Simulation summary

Nb5Ni [Cmmm] by PBEsol -> calculated Eg 0.00 eV
ZrCo2Al [Pm-3m] by HSE06 -> calculated Eg 0.00 eV
Sr2Ag4TeS3 [Amm2] by DD-r²SCANH -> calculated Eg 1.50 eV
DyNi2Ge2 [I4/mmm] by PBEsol -> calculated Eg 0.00 eV
Zr6Mn7 [R-3m], (10-11) surface plane, thickness t = 8.4 Å by HSE06 -> calculated Eg 0.00 eV
AuZn2Ga [P4/mmm], (110) surface, 12.3 Å film by HSE12 -> calculated Eg 0.00 eV
Ti2Ru [Cmcm] by HISS -> calculated Eg 0.00 eV
RuNi5 [Amm2] by PBEsol -> calculated Eg 0.00 eV
NiIr2Si2 [C2/m] by HISS -> calculated Eg 0.00 eV
RuCu2Al6 [P-3m1], (0001) surface plane, thickness t = 10.2 Å by HSE06 -> calculated Eg 0.00 eV
Nb12MoW3 [I4/mmm] by r2SCAN -> calculated Eg 0.00 eV
Sr2Au3Ag [Cm] by HSE06 -> calculated Eg 0.00 eV